Simulation summary

At the r2SCAN+rVV10 level, Ba2O2Sb3Sr5 [No. 139] shows a bulk modulus K of 44 GPa.

At the r²SCAN level, F6K2LaNa [No. 14] shows an Eg (r2SCAN, no SOC) of 7.34 eV.

At the r²SCAN level, FeMnTiW [No. 216] shows a magnitude of the spin contribution to the manganese magnetic moment in the presence of SOC of 0.24 μ_B and a magnitude of the spin contribution to the iron magnetic moment in the presence of SOC of 1.59 μ_B.

According to r²SCAN, CmHP4O12 [P-1] has a M_tot of 7 μB per formula unit and a Js of 0.35 T.

At the r2SCAN shifted to the HSE06 gap level, O2Sc2Se [No. 194] shows a computed absorption onset energy minus bandgap of 0.79 eV, a photon energy at which the direct absorption coefficient reaches 10 μm⁻¹ of 3.24 eV, a direct-transition absorption coefficient α(589 nm) of 0.00 per μm and a photovoltaic efficiency limit of a 0.5 μm film from direct optical transitions of 3.6 %.

At the r²SCAN level, RuV4W3 [No. 47] shows a DOS at the Fermi level (SOC included) of 0.43 per eV per atom and a cohesive energy including spin-orbit coupling of 6.11 eV/atom.

At the r2SCAN+rVV10 level, K2PbZn2S4 [C2/m] shows a closest Zn–S contact distance of 2.27 angstrom, a closest Pb–S contact distance of 2.92 angstrom and a closest K–S contact distance of 3.24 angstrom.

According to r2SCAN+U+rVV10 shifted to the HSE06 gap, NiSeO2 [C2] has a 589 nm refractive index for polarization 13° off the c-axis of 2.45, a n(589 nm) at 10° from the a axis of 2.84 and a real part of the refractive index for E ∥ b at 589 nm of 2.89.